When migration of the aluminum interstitial in bixbyite Y<sub>2</sub>O<sub>3</sub> (+3 charge state) is calculated with RPA+ on HSE06's orbitals (remark: this method missed its lab check), the migration barrier (in all three dimensions) is 1.87 eV. When Al on Ga's site next to a vacancy of O in beta-Ga2O3 (C2/m) is calculated with DFT-HSE06, the binding energy (positive if they attract) (Al_Ga(0) + v_O(0) → Al_Ga–v_O(0)) is -0.13 eV. We ran r2SCAN+rVV10 on a small electron polaron in V<sub>2</sub>O<sub>3</sub>(SeO<sub>3</sub>)<sub>2</sub> (P2<sub>1</sub>/c) and found that its trapping energy is 0.43 eV, its level below conduction band is 1.01 eV, its distortion energy is 0.58 eV and its hopping barrier is 0.20 eV. When a (001)-oriented surface of Pr<sub>3</sub>Ag<sub>4</sub>Sn<sub>4</sub> (Immm) (top layer Pr, then 2 Ag and, on the other side, top layer PrSn<sub>2</sub>, then Pr) is calculated with DFT-r2SCAN, the mean surface energy is 1.15 J/m² and the mean tensile surface stress averaged over directions is 0.9 N/m.